First-principles data

r²SCAN+rVV10 run on BiSnSb₂ (space group R-3m) finished: number of 6p electrons per bismuth atom in filled states = 2.9, DOS-weighted average of E − EF over occupied Bi 6p states = -3.16 eV, number of 5s electrons per antimony atom in filled states = 1.7, DOS-weighted average of E − EF over occupied Sb 5s states = -9.05 eV, number of 5p electrons per antimony atom in filled states = 3.3, DOS-weighted average of E − EF over occupied Sb 5p states = -2.75 eV
r²SCAN+U+rVV10 run on MnCs₂I₅ (space group P4/mmm) finished: number of 5p electrons per cesium atom in filled states = 6.0, DOS-weighted average of E − EF over occupied Cs 5p states = -7.69 eV, number of 3d electrons per manganese atom in filled states = 5.3, DOS-weighted average of E − EF over occupied Mn 3d states = -4.22 eV, number of 5p electrons per iodine atom in filled states = 5.5, DOS-weighted average of E − EF over occupied I 5p states = -1.59 eV
r²SCAN+U run on GaMn₂O₄ (space group P4₁22) finished: number of 3d electrons per manganese atom in filled states = 5.0, occupied Mn 3d band center relative to the valence band maximum = -2.96 eV, number of 4s electrons per gallium atom in filled states = 0.5, occupied Ga 4s band center relative to the valence band maximum = -6.67 eV, number of 4p electrons per gallium atom in filled states = 0.7, occupied Ga 4p band center relative to the valence band maximum = -4.95 eV
r²SCAN+U run on spinel Cr₂HgO₄ finished: number of 5d electrons per mercury atom in filled states = 9.9, occupied Hg 5d band center relative to the valence band maximum = -5.61 eV, number of 3d electrons per chromium atom in filled states = 4.1, occupied Cr 3d band center relative to the valence band maximum = -2.18 eV, number of 2p electrons per oxygen atom in filled states = 5.1, occupied O 2p band center relative to the valence band maximum = -3.63 eV
r²SCAN+rVV10 run on Cd₂Cu₂Sr₃Sb₄ (space group P-3m1) finished: number of 3d electrons per copper atom in filled states = 9.9, occupied Cu 3d band center relative to the valence band maximum = -3.09 eV, number of 4d electrons per cadmium atom in filled states = 10, occupied Cd 4d band center relative to the valence band maximum = -9.58 eV, number of 5s electrons per antimony atom in filled states = 1.8, occupied Sb 5s band center relative to the valence band maximum = -9.78 eV
r²SCAN run on Sc₂Ca₂Si₂O (space group I4/mmm) finished: number of 3d electrons per scandium atom in filled states = 1.7, DOS-weighted average of E − EF over occupied Sc 3d states = -3.05 eV, number of 3p electrons per silicon atom in filled states = 3.9, DOS-weighted average of E − EF over occupied Si 3p states = -1.87 eV, number of 2p electrons per oxygen atom in filled states = 5.0, DOS-weighted average of E − EF over occupied O 2p states = -6.10 eV
r²SCAN+rVV10 run on ScMnBa₂Te₅ (space group Cmc2₁) finished: number of 5p electrons per barium atom in filled states = 6.0, DOS-weighted average of E − EF over occupied Ba 5p states = -12.91 eV, number of 3d electrons per manganese atom in filled states = 5.4, DOS-weighted average of E − EF over occupied Mn 3d states = -3.08 eV, number of 3d electrons per scandium atom in filled states = 1.7, DOS-weighted average of E − EF over occupied Sc 3d states = -1.86 eV
r²SCAN run on Pt₃CoLa₄ (space group Pmm2) finished: number of 3d electrons per cobalt atom in filled states = 7.9, DOS-weighted average of E − EF over occupied Co 3d states = -1.56 eV
r²SCAN+rVV10 run on KPbMgCl6 (space group P-31c) finished: number of 3p electrons per potassium atom in filled states = 6.0, occupied K 3p band center relative to the valence band maximum = -11.99 eV, number of 6s electrons per lead atom in filled states = 1.7, occupied Pb 6s band center relative to the valence band maximum = -6.72 eV, number of 6p electrons per lead atom in filled states = 1.4, number of 3p electrons per chlorine atom in filled states = 5.6
r²SCAN+rVV10 run on UBiBa₂S₆ (space group C2/m) finished: number of 5p electrons per barium atom in filled states = 6.0, occupied Ba 5p band center relative to the valence band maximum = -12.46 eV, number of 6s electrons per bismuth atom in filled states = 1.9, occupied Bi 6s band center relative to the valence band maximum = -10.05 eV, number of 6p electrons per bismuth atom in filled states = 2.2, number of 6d electrons per uranium atom in filled states = 2.8
r²SCAN run on PdCrLa₂As₂O₂ (space group P-4m2) finished: number of 4d electrons per palladium atom in filled states = 9.2, DOS-weighted average of E − EF over occupied Pd 4d states = -3.65 eV, number of 4s electrons per arsenic atom in filled states = 1.6, DOS-weighted average of E − EF over occupied As 4s states = -11.42 eV, number of 4p electrons per arsenic atom in filled states = 3.8, DOS-weighted average of E − EF over occupied As 4p states = -3.33 eV
r²SCAN run on Co₄MgSi₆ (space group I-42m) finished: number of 3d electrons per cobalt atom in filled states = 8.1, DOS-weighted average of E − EF over occupied Co 3d states = -2.62 eV, number of 3p electrons per silicon atom in filled states = 2.8, DOS-weighted average of E − EF over occupied Si 3p states = -4.51 eV
r²SCAN run on SrPb(CN2)Cl2 (space group Cm) finished: number of 6s electrons per lead atom in filled states = 1.9, occupied Pb 6s band center relative to the valence band maximum = -6.29 eV, number of 6p electrons per lead atom in filled states = 1.0, occupied Pb 6p band center relative to the valence band maximum = -3.49 eV, number of 2p electrons per carbon atom in filled states = 1.9, occupied C 2p band center relative to the valence band maximum = -4.81 eV
r²SCAN run on ZnMg₃Ca₃ (space group P2₁/m) finished: number of 3d electrons per zinc atom in filled states = 10, DOS-weighted average of E − EF over occupied Zn 3d states = -7.16 eV
r²SCAN run on Au₃PdMg₄ (space group R-3m) finished: number of 4d electrons per palladium atom in filled states = 9.7, DOS-weighted average of E − EF over occupied Pd 4d states = -2.96 eV, number of 5d electrons per gold atom in filled states = 9.8, DOS-weighted average of E − EF over occupied Au 5d states = -5.10 eV
r²SCAN run on PbBa₂B₆O₁₂ (space group R-3) finished: number of 5p electrons per barium atom in filled states = 5.9, occupied Ba 5p band center relative to the valence band maximum = -10.86 eV, number of 6s electrons per lead atom in filled states = 1.9, occupied Pb 6s band center relative to the valence band maximum = -4.99 eV, number of 6p electrons per lead atom in filled states = 0.8, occupied Pb 6p band center relative to the valence band maximum = -3.43 eV